Computed values

Compound & Case & Functional & Bader charge of the reacting Si atom at the transition state [e] & Bader charge of the reacting C atom at the transition state [e] & Bader charge of the reacting H atom at the transition state [e] & Bader charge of the reacting N atom at the transition state [e] \\
\hline
OH-terminated α-cristobalite SiO$_2$(101), 4.9 single SiOH/nm² & reaction O-SiH(NMe2)2* → O-SiH(NMeCH2)* + HNMe2 (hydrogen transfer between ligands; following O-H* + SiH(NMe2)3 → O-SiH(NMe2)2* + HNMe2; the grafted Si is bonded to one O of the surface), surface cell area 1.63 nm² & r2SCAN+rVV10 & 3.12 & -0.15 & 0.43 & -1.41 \\